Calculated properties

Formula & Symmetry & Theory & Remark & Heat of formation [eV/atom] & observed \\
\hline
Pt₂AuCu & P6₃/mmc, hexagonal & PET-MAD-S 1.6 (machine-learned potential) & - & -0.07 & - \\
V3W5 & P4/mmm & r²SCAN+SOC & doubtful: it includes the strain energy of another functional's geometry & -0.08 & - \\
Ca₃Mg₂In₂ & Immm, orthorhombic & DFT (PBEsol) & - & -0.31 & - \\
Ba4Sr8MgIn3 & I4mm & DFT (r2SCAN) & - & -0.23 & - \\
Zr₂TaSe₆ & C2/m, monoclinic & r²SCAN+D3(BJ) & - & -1.32 & - \\
Ag₃Hg₂In₃Te₄Se₄ & P2, monoclinic & PET-MAD-S 1.6 (machine-learned potential) & - & -0.39 & - \\
corundum-type In₂O₃ & R3̄c, rhombohedral & PBEsol+D3(BJ) & doubtful: it includes the strain energy of another functional's geometry & -1.69 & formation enthalpy -925.92 kJ/mol (α, 298 K) \\
Hf3Zr3GeSi2 & P-62m & optB88-vdW & doubtful: it includes the strain energy of another functional's geometry & -0.60 & - \\
Cr₃Mo₃Ge₂ & R32, rhombohedral & DFT (r2SCAN) & - & 0.01 & - \\
Hf₂Ti₂N₃ & C2/m, monoclinic & DFT (r2SCAN) & - & -1.75 & - \\
Mn2Fe2Co3Ni9 & Pmm2 & r²SCAN+rVV10 & - & -0.14 & - \\
LaPdCuGa & R3m, rhombohedral & hybrid DFT (HSE06) & doubtful: it includes the strain energy of another functional's geometry & -0.67 & - \\
LiAgCuTaTe₄ & P222, orthorhombic & DFT (r2SCAN) & - & -0.48 & - \\
Cd2Hg3S2Se3 & Cm & DFT (r2SCAN) & - & -0.43 & - \\
ZrAg5 & P4/mmm & r²SCAN+SOC & doubtful: it includes the strain energy of another functional's geometry & 0.00 & - \\
Y₅CuTe₄ & I4/m, tetragonal & DFT (PBEsol) & - & -1.15 & - \\
LaPd₃Sn & Imma, orthorhombic & DFT (r2SCAN) & - & -0.72 & - \\
LaY5Bi6 & C2/m & optB88-vdW & doubtful: it includes the strain energy of another functional's geometry & -0.98 & - \\
Ni₂PdSi₄ & Cm, monoclinic & MACE-MPA-0 (machine-learned potential) & - & -0.33 & - \\
Sc4Ag2InAl & R-3m & hybrid DFT (HSE06) & doubtful: it includes the strain energy of another functional's geometry & -0.43 & - \\
Mg₆Se₂STe₃ & P31m, trigonal & DFT (r2SCAN) & - & -1.26 & - \\
Sr₃HfFeRuO₉ & P3m1, trigonal & DFT (PBEsol) & - & -2.43 & - \\
Mg₃Lu₂ScN₃O₃ & C2/m, monoclinic & hybrid DFT (HSE06) & - & -2.26 & - \\
Zr₂Ag₂InSn₃ & Fmmm, orthorhombic & hybrid DFT (HSE06) & - & -0.27 & - \\
ordered InP₀.₂₅As₀.₇₅ & Pmn2₁, orthorhombic & hybrid DFT (HSE06) & - & -0.35 & - \\
V2S3 & R-3c & DFT (PBEsol) & - & -1.04 & - \\
Mn₃V₂PtC₂ & Cm, monoclinic & DFT (r2SCAN) & doubtful & -0.30 & - \\
Nb₃GeC & Cmcm, orthorhombic & PET-OMat-S (machine-learned potential) & - & -0.57 & - \\
CsKAgSb & Ama2, orthorhombic & hybrid DFT (HSE06) & doubtful: it includes the strain energy of another functional's geometry & -0.44 & - \\
BaLaAu₂Sn₂ & P3̄m1, trigonal & vdW-DF-C09 & doubtful: it includes the strain energy of another functional's geometry & -0.80 & - \\
Sc₅SbSe₅ & C2/m, monoclinic & DFT (LDA) & doubtful: it includes the strain energy of another functional's geometry & -1.60 & - \\
In₈TeSeS₂ & Cm, monoclinic & PET-OMAD-S (machine-learned potential) & - & -0.26 & - \\